First-principles data

formula & symmetry & functional & result & experiment \\
\hline
Ba2DyCu2CoO7 & Ima2, orthorhombic & r²SCAN & ρ 6.77 g/cm³; decomposition energy ΔE_d (compound minus competing phases) 12 meV/atom; DOS at the Fermi level 0.23 per eV per atom & - \\
NiAuIn & Imma & r²SCAN & ρ 11.21 g/cm³; decomposition energy ΔE_d (compound minus competing phases) 26 meV/atom; E_coh 3.63 eV per atom; DOS at the Fermi level 0.38 per eV per atom & - \\
Cu3Sn3S8 & R-3m, rhombohedral & r²SCAN & ρ 4.82 g/cm³; decomposition energy ΔE_d (compound minus competing phases) 28 meV/atom; E_coh 3.65 eV per atom; DOS at the Fermi level 0.25 per eV per atom & - \\
Sc2Ta3Ge4 & P2_1/c, monoclinic & r²SCAN & ρ 9.74 g/cm³; decomposition energy ΔE_d (compound minus competing phases) 123 meV/atom; E_coh 5.84 eV per atom; DOS at the Fermi level 0.44 per eV per atom & - \\
Cs2NaAlP2 & Ibam, orthorhombic & r2SCAN+rVV10 & ρ 3.68 g/cm³; decomposition energy ΔE_d (compound minus competing phases) -70 meV/atom; E_coh 2.99 eV per atom & - \\
InSnSe & R-3m, rhombohedral & r2SCAN+rVV10 & ρ 5.48 g/cm³; decomposition energy ΔE_d (compound minus competing phases) 85 meV/atom; E_coh 3.30 eV per atom; DOS at the Fermi level 0.07 per eV per atom & - \\
Mn3Al5 & P4/mmm, tetragonal & r²SCAN & ρ 4.37 g/cm³; decomposition energy ΔE_d (compound minus competing phases) 47 meV/atom; E_coh 3.69 eV per atom; DOS at the Fermi level 0.32 per eV per atom & - \\
Ca3Bi2Te6 & R-3m & r²SCAN & ρ 5.71 g/cm³; decomposition energy ΔE_d (compound minus competing phases) 15 meV/atom; E_coh 3.38 eV per atom & - \\
Hf2Mn3Ir & R-3m, rhombohedral & r²SCAN & ρ 12.40 g/cm³; decomposition energy ΔE_d (compound minus competing phases) -43 meV/atom; E_coh 5.41 eV per atom; DOS at the Fermi level 0.72 per eV per atom & - \\
Bi6O8S & C2/m, monoclinic & r²SCAN & ρ 8.26 g/cm³; decomposition energy ΔE_d (compound minus competing phases) 79 meV/atom; E_coh 3.75 eV per atom & - \\
matlockite-type BaBrF & P4/nmm & r2SCAN+rVV10 & ρ 5.25 g/cm³; decomposition energy ΔE_d (compound minus competing phases) -70 meV/atom; E_coh 5.01 eV per atom & density 4.96 g/cm³ (tetragonal) \\
KAsO3 & P-1, triclinic & r²SCAN & ρ 3.06 g/cm³; decomposition energy ΔE_d (compound minus competing phases) -18 meV/atom; E_coh 4.08 eV per atom & - \\